Simulation summary

1. quartz (silica) (P3221, no. 154), Ga_{Si}-Al_{Si}, charge -1, spin 1/2, about C1 symmetry, nucleus: Si with 4 O at 1.58 to 1.62 Å, 3.91 Å from the atom with the most spin: r2SCAN on HSE06 geometries (remark: the isotropic part lacks core polarization) isotropic HFCC of ²⁹Si 2.67 MHz, A_dip(²⁹Si) (A∥ = A_iso + 2A_dip) -0.36 MHz
2. bilayer of a-Al2O3 on top of a-In3GaZn2O8, O atom (bonded to 1 Zn at 1.95 Å and 2 In at 2.05 to 2.19 Å; 2.8 Å from the defect's centre; 6.5 Å into the amorphous In3GaZn2O8 from the other interface) at Al on In's site with added H (charge +1; 6.9 Å into the amorphous In3GaZn2O8 from the interface) in a stack: HSE06 ΔSCF (remark: atoms' shifts narrowly missed their lab check; one small model of the interface) ΔBE (O 1s, same atom, with defect minus without) 0.60 eV